Calculated properties

Compound	Space group	Case	Functional	Remark	Result
InAl5N6	Cm	neutral Al vacancy (site 4 of 5), 36-atom cell, from the pure elements	PET-OMat-S+D3(BJ) (machine-learned potential)	-	defect formation energy 9.5 eV
Ta2O5	Cmmm	(110) surface, 14.9 Å film	GGA-PBEsol	doubtful: it includes the strain energy of another functional's geometry	surface energy 0.8 J/m²
trigonal ordered Ga0.75Al0.25N	No. 156	Sn_Al defect (site 1 of 2), 16.7% Sn doping	optB88-vdW	doubtful	net magnetic moment of the simulation cell (spin only) 0.360 μB; maximum local spin moment 0.093 μB
rhombohedral ordered Al0.375In0.125Ga0.5As	No. 160	-	MACE-MPA-0 (machine-learned potential)	-	elastic stiffness coefficient c44 25.33 GPa; frequency of the highest optical mode at Γ in the computed cell 330.0 cm-1; ΔH_mix relative to InGaAs2 (R3m) and AlGaAs2 (R3m) 6.879 meV per atom
monoclinic Mo3Al3SiGe2	No. 5	-	r²SCAN	-	average volume per atom 15 Å³/atom
orthorhombic TaMo	No. 65	Nb_Ta defect, 1 of 16 replaced	r²SCAN	-	density of states within about 0.4 eV of the Fermi energy 0.677 states/eV per atom
trigonal Ga4Al2N3P3	No. 156	Cd_Ga defect (site 1 of 4), 1 of 12 replaced	HSE	doubtful	net magnetic moment of the simulation cell (spin only) 0.500 μB; maximum local spin moment 0.085 μB
w-BN	No. 186	neutral V_N defect, simulation box of 48 atoms	r²SCAN	-	net magnetic moment of the simulation cell (spin only) 1 μB
rhombohedral MnNiTi2O6	No. 146	neutral V_Ti defect (3-fold site), simulation box of 40 atoms	DFT-LDA	-	net magnetic moment of the simulation cell (spin only) 8 μB; maximum local spin moment 3.978 μB
CdSe	-	(10-10) thin film, approximately 11 Å thick	HSE	-	calculated minimum direct band gap 2.077 eV
orthorhombic ZnSnP2	No. 43	-	MACE-MPA-0+D3(BJ) (machine-learned potential)	-	average volume per atom 23 Å³/atom
tetragonal ordered GaAs0.2Sb0.8	No. 82	-	GGA-PBEsol	-	formation energy -0.2 eV atom⁻¹